First-principles data

With DFT-HSE06, we obtain for Cs4KCr3Cl12 (space group I4/mmm) a sizes of the largest moments within atomic spheres (Cr) of 3.37 μB. Calculations on Ru5IrGa6 (space group Immm) with DFT-r2SCAN yield a reflectance (450 nm) of 44 %, a reflectance (550 nm) of 34 %, a reflectance (633 nm) of 25 % and a reflectance (650 nm) of 27 %. Calculations on K2Na3TlCl6 (space group C2/m) with r²SCAN+rVV10 shifted to the HSE06 gap yield an onset of direct absorption at 1 per μm of 5.02 eV, a computed onset above band gap of 0.40 eV, an onset of direct absorption at 10 per μm of 5.20 eV, a direct absorption at 589 nm of 0.00 per μm and an efficiency of an ideal solar cell 0.5 μm thick by direct absorption of 0.0 %. Calculations on Mg2NiPdAs2 (space group Ibam) with DFT-r2SCAN yield a shear modulus of 39.5 GPa, a Young's modulus of 104 GPa, a Poisson ratio of 0.32, a density of 6.06 g/cm³, a hydrostatic bulk modulus of 93.2 GPa and a universal anisotropy index of 0.15. Calculations on K2FeNp3O12 (space group C2/m) with r²SCAN shifted to the HSE06 gap yield a computed onset above band gap of 0.00 eV, an onset of direct absorption at 10 per μm of 4.08 eV, a direct absorption at 589 nm of 0.00 per μm and an efficiency of an ideal solar cell 0.5 μm thick by direct absorption of 2.6 %. Calculations on V2B3 (space group Cmcm) with DFT-r2SCAN yield a shear modulus of 253 GPa, a Young's modulus of 590 GPa, a Poisson ratio of 0.17, a density of 5.42 g/cm³, a hydrostatic bulk modulus of 292 GPa and a universal anisotropy index of 0.08. With DFT-r2SCAN, we obtain for Fe6RhSi (space group P4/mmm) a magnetic moment of 2.1 μB/atom. With DFT-r2SCAN, we obtain for PtAuAl4 (space group P4/mmm) a bulk modulus of 128 GPa. With r²SCAN+rVV10, we obtain for Cs2CeBr2Cl4 (space group I4/mmm) a field gradient Vzz (Cs) of 0.88 ×10²¹ V/m², a field gradient's asymmetry (Cs) of 0.00, a quadrupole coupling size (Cs) of 0.073 MHz, a highest NQR line (Cs) of 0.016 MHz, a field gradient Vzz (Ce) of 4.43 ×10²¹ V/m² and a field gradient's asymmetry (Ce) of 0.00. Calculations on PbEuCu2F8 (space group I422) with DFT-r2SCAN yield a magnetic moment of 0.4 μB/atom. With DFT-r2SCAN, we obtain for YMnGa4 (space group Pmma) a plasma frequency of 2.97 eV, a rms Fermi velocity of 4.15 ×10⁵ m/s, a resistivity times mean free path of 24.9 ×10⁻¹⁶ Ω m², a lowest plasma frequency of 2.53 eV, a highest plasma frequency of 3.36 eV and a resistivity times mean free path along best axis of 19.5 ×10⁻¹⁶ Ω m². Calculations on CoIr3Ga4 (space group I4/mmm) with DFT-r2SCAN yield an electrons per atom (filled shells, Ga 4p) of 2.2 and a band centre from the Fermi level (filled shells, Ga 4p) of -5.25 eV. Calculations on CaPt2O6 (space group P-31m) with DFT-r2SCAN yield an electrons per atom (filled shells, Pt 5d) of 7.3, a band centre from the Fermi level (filled shells, Pt 5d) of -4.60 eV, an electrons per atom (filled shells, O 2p) of 4.9 and a band centre from the Fermi level (filled shells, O 2p) of -3.54 eV. With DFT-HSE06, we obtain for Tl2FeSnF6 (space group Pmmn) a computed least direct gap of 2.30 eV and a computed band gap with spin-orbit coupling of 2.15 eV. Calculations on ZrSn2O6 (space group P-31m) with DFT-r2SCAN yield a mean Bader charge (Zr) of 2.76 e, a mean Bader charge (Sn) of 2.57 e and a mean Bader charge (O) of -1.32 e. With DFT-r2SCAN, we obtain for the 99Ru Mössbauer spectrum of Ca2RuIrSi2 (space group P-4m2) an isomer shift against Ru metal (Ru) of -0.36 mm/s, a quadrupole coupling (Ru) of 0.37 mm/s, a field gradient Vzz (Ru) of 4.83 ×10²¹ V/m² and a field gradient's asymmetry (Ru) of 0.00.